potassium thallium chloride (K₄TlCl₅) (space group Immm)
functional: r2SCAN+rVV10 shifted to the HSE06 gap
n(0): 1.67
electronic dielectric constant: 2.79
589 nm refractive index: 1.70
long-wavelength refractive-index anisotropy: 0.024
birefringence at 589 nm: 0.031
Vd: 30